First-principles data

Formula	Space group	Theory	Remark	ΔE_mix vs. Fm-3m Ag2B and Fm-3m Ag2C [meV atom⁻¹]
Ag4BC	P4/mmm	mBEEF	doubtful: the cell and its end members may not have kept one structure	-4.232